When Li2ZnSe2 (R3m) is calculated with r2SCAN, the mean time between polar phonon emissions by a hot electron is 15.2 fs, the hot-electron cooling rate via polar phonon emission is 2.084 eV/ps, the eff. mass of a hot conduction-band electron is 0.204 m₀, the mean time between polar-phonon emission events for a hot hole is 6.6 fs, the energy relaxation rate of a hot hole from polar optical phonon (POP) scattering is 4.813 eV/ps and the hot-hole effective mass mh* is 1.105 m₀.